formula	symmetry	system	method	result
rhombohedral Mg6P3BrCl2	R32, rhombohedral	-	PET-OMAD-S+D3(BJ) (machine-learned potential)	volume 22.1 Å³/atom
cubic nickel diarsenide	-	neutral arsenic monovacancy, supercell size: 24 atoms, chemical potential limit: As-rich	PET-MAD-S 1.6 (machine-learned potential)	formation energy 2.14 eV
orthorhombic IrMoO5	Amm2, orthorhombic	(110) facet, 6.8 Å thick	PBEsol	density of states within about 0.2 eV of the Fermi level 0.340 states/eV per atom
trigonal In2NAs	P3m1, trigonal	cadmium incorporated on the indium sublattice (site 3 of 6), 16.7% Cd-doped	PBE	density of states within about 0.4 eV of the Fermi level 0.224 states/eV per atom
Ta2Mo3	Fmmm	(010) surface, 9.2 Å film	EAM (force field)	surface energy 2.09 J/m2
trigonal PtSeTe	P3m1, trigonal	(11-20) facet, 7.8 Å thick	PBEsol	mean distance to the nearest neighbour 2.509 Å; distance between the film's outermost nuclei 5.998 Å; shortest distance between two atoms 2.420 Å
CdZn3O4	P-4m2	neutral Cd interstitial, 32-atom cell	PBE	calculated gap between filled and empty levels 0.000 eV
Ca3Au	Pnma	(100) surface, 11.7 Å film	r²SCAN	density of states within about 0.2 eV of the Fermi level 0.793 states/eV per atom